Computed values

vdW-DF-cx run on Cd2SSe (I-42d), (110) surface, 4.2 Å film finished: ionization energy = 5.95 eV
hybrid DFT (HSE06) run on Fr₃OI (No. 194), (101̄0) facet, d_slab = 14.1 Å finished: ionization energy = 3.91 eV
DFT (LDA) run on CoI3 (C2/m), sheet, 1 layer finished: ionization energy = 5.56 eV
rMGGAC run on Cd₃O₂Cl₂ (No. 14), (010) facet, d_slab = 10.1 Å finished: ionization energy = 6.32 eV
r2SCAN+D3(BJ) run on Pt3TeS5 (Cm), sheet, 1 layer (remark: doubtful) finished: ionization energy = 5.53 eV
r2SCAN+SOC run on Sr₂Ti₂As₂OF₂ (No. 139), (100) facet, d_slab = 8.0 Å finished: ionization energy = 2.68 eV
HSE12 run on rubidium barium tantalum oxide RbBa₂TaO₅ (No. 71), (100) facet, d_slab = 8.1 Å finished: ionization energy = 4.55 eV
hybrid DFT (HSE06) run on potassium sodium palladium selenide KNaPdSe₂ (No. 36), (110) facet, d_slab = 14.3 Å finished: ionization energy = 3.80 eV
DFT (LDA) run on ordered NaCl₀.₈Br₀.₂ (No. 12), (110) facet, d_slab = 7.6 Å finished: ionization energy = 6.59 eV
DFT (r2SCAN) run on ordered HgS₀.₅Se₀.₅ (No. 122), (110) facet, d_slab = 6.4 Å finished: ionization energy = 5.62 eV
SG4 run on ordered Mg₀.₅Hg₀.₂₅Zn₀.₂₅Te (No. 156), (112̄0) facet, d_slab = 4.5 Å finished: ionization energy = 5.59 eV
DFT (r2SCAN) run on Cd₃Zn₃S₄Se₂ (No. 5), (100) facet, d_slab = 12.1 Å finished: ionization energy = 6.17 eV